Re on Li's site in ferroelectric LiNbO3 (R3c) was studied in DD-RSH-CAM (remark: spin-orbit coupling matters here, and is left out; less sure for a partly filled d or f shell; an unsure finite-size correction), where its E(6+/5+) - E_VBM equals 2.56 eV and its E_CBM - E(6+/5+) equals 3.63 eV.

The removal of one surface atom as HfF4(g) on F-adsorbed HfN(100) (θ = 9.8 F/nm², initially adsorbate-free surface) (0.81 nm^2 surface supercell) was studied in r2SCAN+rVV10 (remark: not checked against measurements; a rebuilt layer, which a real surface needn't reach; an upper bound; r2SCAN+rVV10's magnetism here may be an artefact), where its energy cost of removal at the easiest site found, with any ligands abstracted from the surface equals 4.46 eV.

Within rev-vdW-DF2, (CH3)3CNH2* dissociation to CH3C(CH2)(CH3)NH2* + H* on CO/Ru(0001) with 7.9 CO species/nm² (cell cross-section 1.02 nm^2) (remark: this method missed its lab check on clean surfaces' barriers) is found to have an activation energy (E_a) relative to the adsorbed reactant state of 0.66 eV and a change in transition-state energy from the clean surface, with both energies relative to the gas of -0.49 eV.

Within a mean-field microkinetic model on rev-vdW-DF2 (worse than guessing on published processes), thermal atomic layer deposition of copper on Cu(111) with copper acetylacetonate (Cu(acac)2) followed by O3 and then H2 (doses: 10 Pa for 2 s then 100 Pa for 10 s then 100 Pa for 10 s, with 5 s purges, acac: acetylacetonate) (remark: this model missed its lab check; the precursor already loosens a ligand as it lands; the model has no sink for the precursor's carbon, so any that stays limits growth; no sign that the precursor is stable; saturation is unsure, as dense layers rebuild the surface; the precursor may go on decomposing, so the real window may end far lower; the film may be impure) is found to have an ALD process window, max. temperature (50–400 °C scanned) of 325 °C.

Within r2SCAN with half a core hole, an O atom (of a hydroxyl; neighbours Ga at 1.97 Å (which has 4 O), Ga at 1.97 Å (5 O); H at 0.983 Å; 0.98 Å from the defect) at interstitial H (charge +1; as a hydroxyl; nearest metals Ga at 2.4 Å, Ga at 2.4 Å, Ga at 2.7 Å, In at 3.1 Å and Ga at 3.1 Å) in amorphous In-Ga-Zn-O (In:Ga:Zn = 1:4:1) (remark: such values missed their lab check; a learned potential made the glass) is found to have an O K-edge XAS onset shift vs. the same atom in the defect-free structure of 2.03 eV and a centre-of-gravity shift of the O K-edge absorption spectrum with respect to the same atom in the defect-free cell of 1.38 eV.

The band of the bend of OH bonded to Si (the highest in wavenumber of 4 such; one mode per cell) at the reacting site after the step O-Ru(C5H5)* + HCOOH → O-Ru(O2CH)* + CpH (earlier: RuCp2 binds at O-H and loses Cp as CpH) on hydroxylated α-cristobalite SiO2(101) (single silanols, 4.9 OH/nm²) (supercell cross-section 1.6 nm²) was studied in r2SCAN+rVV10 (remark: such values missed their lab check in r2SCAN+rVV10; the product may have lower forms), where its ω_harm equals 1060 1/cm and its harmonic frequency of the deuterated isotopologue (D replacing H) equals 790 1/cm.

Within r²SCAN, a pair made of an In atom occupying a Ga lattice site and a Si atom occupying a Ga lattice site in GaN (charge +1, C1 symmetry, local vibrational mode: the 2nd highest of 7, mainly a stretch of N-Si) is found to have a ²⁸Si→³⁰Si isotope shift of the harmonic frequency for the defect's Si atom of -5.9 1/cm and a Δω_harm (¹⁴N → ¹⁵N at an N site 1.77 Å from the defect Si) of -12.5 1/cm.

A pair made of Au on a lattice site and the Na interstitial in Si (N↑ − N↓ equivalent to 0 μB at q = 0 and 1 μB at q = -1, higher-lying local minimum at q = 0) was studied in HSE (remark: the spin is unsure; a lower electronic state was found; such values missed their lab check), where its relaxation energy in charge state 0, from the equilibrium geometry of charge state -1 equals 0.20 eV, its dimensionless Huang–Rhys coupling constant S for the defect relaxing in charge state 0 from its charge -1 geometry equals 12, its effective vibrational quantum ħΩ at charge 0 along the generalized coordinate Q between charge states 0 and -1 equals 17 meV, its relaxation energy in charge state -1, from the equilibrium geometry of charge state 0 equals 0.11 eV, its dimensionless Huang–Rhys coupling constant S for the defect relaxing in charge state -1 from its charge 0 geometry equals 8.4 and its effective vibrational quantum ħΩ at charge -1 along the generalized coordinate Q between charge states 0 and -1 equals 13 meV.

the elementary step W(C6H6)* + * → W* + C6H6* on W(110) was studied in optB88-vdW//rev-vdW-DF2 (remark: the same calculation in rev-vdW-DF2 missed its lab check; an adsorbate's ring lies on the surface, and has nearly left its metal), where its activation energy (E_a) relative to the adsorbed reactant state equals 0.33 eV.

the (0001) surface of AlN, three quarters of its topmost aluminum atoms capped by NH2 and the remainder by NH3, following adsorption of 2.0 HCl per square nanometer (1.00 nm^2 surface supercell) was studied in r2SCAN+rVV10 (remark: a rebuilt layer, which a real surface needn't reach; the polar slab has an unscreened field), where its mean Bader charge of added H bonded to 1 N equals 0.38 e and its average H–N distance for added H with 1 bonded N neighbours equals 1.026 angstrom.

Cleavage fracture on (010) planes in Ga2O3 (#12) (β-Ga2O3 structure, setting b < c < a, β = 104°, interplanar spacing at the cut 1.52 Å, symmetric Ga+O termination) was studied in r²SCAN, where its tensile stress across the cleavage plane when rigidly opened by 1.4 Å equals 15.7 GPa, its tensile stress across the cleavage plane when rigidly opened by 1.9 Å equals 7.40 GPa, its tensile stress across the cleavage plane when rigidly opened by 2.6 Å equals 2.74 GPa and its tensile stress across the cleavage plane when rigidly opened by 3.6 Å equals 1.32 GPa.

Within r2SCAN ΔSCF on r2SCAN+rVV10 geometries, a C atom (bonded to 2 O and C) of intact adsorbed EtCOOH on bare anatase TiO2(101) (coverage 0.86 per nm²) (remark: not checked against measurements) is found to have an initial-state part of the C 1s shift (relative to C bonded to 2 O and C in gaseous EtCOOH) of 1.51 eV.

Within LAK on r2SCAN geometries, a Zn atom (neighbours O at 1.94, 1.98 and 2.03 Å; H at 1.74 Å; nearest metal Zn at 3.01 Å; 1.74 Å from the defect) at an O vacancy holding one H (charge +1; as H on metal; the missing O was bonded to 4 Zn; nearest metals Zn at 1.9 Å, Zn at 1.9 Å, Zn at 1.9 Å, Zn at 2.2 Å and Ga at 3.4 Å) in amorphous In-Ga-Zn-O (In:Ga:Zn = 5:1:6) (remark: such values missed their lab check; a learned potential made the glass) is found to have a zinc-67 quadrupolar coupling C_Q of -12.8 MHz and a quadrupolar asymmetry parameter η_Q of 0.44.

A pair made of a N atom occupying an O lattice site and a Nb atom occupying a Zr lattice site in monoclinic ZrO2 (minimum-energy configuration at every charge state) was studied in DD-r2SCAN (remark: not checked against measurements), where its lowest eigenvalue of the elastic dipole tensor in charge state 0 (positive for lattice expansion) equals -6.3 eV, its P_2 (q = 0), elastic dipole tensor eigenvalue with P_1 ≤ P_2 ≤ P_3 (positive for expansion) equals -3.5 eV and its elastic dipole tensor, max. principal value (q = 0, > 0 for expansion) equals -1.9 eV.

Within TASK, oxygen vacancy with incorporated nitrogen near the interface between amorphous HfO2 and the amorphous SiO2 beneath it (1.2 Å deep in a-HfO2, measured from interface 1) (remark: one site in one model; a metastable level in HSE06; the passivant doesn't stay bonded at the defect; a nearby site is lower; a lower state of another sort isn't counted; includes a wider rearrangement of the stack; an unsure charge correction; the same calculation in HSE06 missed its lab check) is found to have an E_t − E_v (+5/+4), a-HfO2 of 1.51 eV.

Within HSE, one Cl atom replacing one O atom in amorphous In-Ga oxide (In:Ga atomic ratio 3:1) (at an O site with original In–O bond lengths of 2.15, 2.16, 2.17 and 2.21 Å) (remark: a learned potential made the glass; not checked against measurements; one site in one model; one of its charges may have a lower form; includes a lasting rearrangement of the glass; in a larger cell the conduction band may take its electrons) is found to have an E_CBM - E(+/−) of -1.15 eV.

Within DD-PBE0 on HSE06 geometries, a Rh atom occupying a Hf lattice site in monoclinic HfO2 (#14) (charge +1, spin 1, about C1 symmetry, nucleus: O with 1 Rh at 2.09 Å and 3 Hf at 2.17 to 2.30 Å, 2.09 Å from the atom with the most spin) is found to have an a_iso(¹⁷O) of -2.47 MHz, an electron–nuclear dipolar coupling constant T for ¹⁷O (A∥ = A_iso + 2T) of -2.68 MHz, a ¹⁷O quadrupole coupling constant of -4.37 MHz and a Voronoi spin population of the atom of 0.019 electrons.

An ordered monolayer of the thiol C11H24OS (R-SH → RS* + ½ H2, R = 11-hydroxyundecyl) on bare Ag(111) (5.56 molecules per nm², 2 per cell) was studied in rev-vdW-DF2 (remark: this kind of calculation missed its lab check; without the metal adatoms that real thiolates bind; such tilts were far too large), where its average chain tilt angle with respect to the surface normal equals 11.5 °.

S-doped GaAlAs2 (P-4m2, 1.56% of As sites substituted, 3.4×10²⁰ cm⁻³) (ordered alloy phase, periodic dopants in the neutral charge state, undoped r2SCAN lattice vectors, spin-orbit effects omitted) was studied in TASK on r2SCAN geometries (remark: not checked against measurements), where its doped-to-undoped band velocity ratio at the Fermi surface, corrected for supercell band folding equals 0.98, its spectral weight of the unfolded band at the Fermi surface equals 73 %, its S band character at E_F equals 4.4 % and its contribution of the replaced host atom to the band at the Fermi surface before doping equals 0.6 %.

A Pb atom occupying a Si lattice site in β-Si3N4 (charge -1, spin 1/2, about Cs symmetry, nucleus: Pb with 4 N at 2.12 to 2.15 Å, part of the defect and with the most spin) was studied in r2SCAN on HSE06 geometries (remark: this charge is never the stable one), where its Voronoi spin population of the atom equals 0.287 electrons.

Within ωB97M-V/C-PCM//B3LYP-D4, the aqueous oxidation of the In-Sb bond of InCl2(H2O)-SbH2 (a cluster model of InSb) by Br2 (3 further explicit waters, etchant at 1 mol/L, an alternative to the lowest path found, one-step oxidation) (remark: this method missed its lab check; the metal has fewer neighbors than in many solids, so may react far more easily than its film; the metal may hold too few waters; ωB97M-V's barriers on metals are below measured ones) is found to have a Gibbs energy of activation at 25 °C taken as the largest increase from the reactants or any preceding minimum of 32.6 kJ mol⁻¹.

Within (RPA+rSE)@PBEsol//r2SCAN+rVV10, the reaction O(surface) + H2S(g) → S(surface) + H2O(g) on clean bixbyite Y2O3(111) with 1.5 O/nm² exchanged for S (1.94 nm^2 surface supercell) (remark: not checked against measurements; rSE may overbind here) is found to have an avg. reaction energy, zero to current coverage of 0.00 eV.

An N atom (bonded to 2 C and Zr, and to Al of the surface) of intact adsorbed Zr(NEtMe)4 on amorphous Al2O3 with 7.2 OH groups/nm² (surface concentration Γ = 0.45 nm⁻²) was studied in PBEsol ΔSCF on r2SCAN+rVV10 geometries (remark: its lab check passed, but had no case like this; one small patch, and a learned potential made the glass; the surface is metastable, as it has a lower form; at best metastable, as a reacted form is lower; a bond of the surface opens), where its N 1s BE (vs. E_vac of the adsorbate-free surface, one-point calibration to experiment) equals 403.46 eV.

A Mg atom occupying a C lattice site in zinc blende SiC (charge state +1, 1 unpaired electron, off-center Mg, resembling a vacancy-interstitial pair, phonon-carrier scattering neglected, defect concentration 1×10²⁰ cm⁻³) was studied in r2SCAN + T-matrix and Boltzmann transport (remark: this method missed its lab check on dopants that give free carriers; leaves out scattering by the defect's spin or reorientation; may not be converged in the phonon mesh; rough, as its electronic state depends on the k-points), where its lattice thermal conductivity κ_L at 300 K in the mass-only approximation for defect scattering equals 452 W/(m·K).